Simulation summary

According to r²SCAN+rVV10, C$_{14}$H$_{12}$MnN$_{2}$O$_{4}$S (P$\bar{1}$) has a 11 component of the elastic stiffness tensor in Voigt notation of 20.6 GPa, a 12 component of the elastic stiffness tensor in Voigt notation of 14.7 GPa, a 13 component of the elastic stiffness tensor in Voigt notation of 8.8 GPa, a 22 component of the elastic stiffness tensor in Voigt notation of 29.9 GPa, a 23 component of the elastic stiffness tensor in Voigt notation of 10.7 GPa and a 33 component of the elastic stiffness tensor in Voigt notation of 45.3 GPa.
According to HSE06, CdPd$_{2}$PtO$_{6}$ (Cmmm) has a computed E$_{g}$^dir of 0.45 eV, a computed band gap with SOC of 0.28 eV and a computed smallest direct gap including spin–orbit coupling (SOC) of 0.28 eV.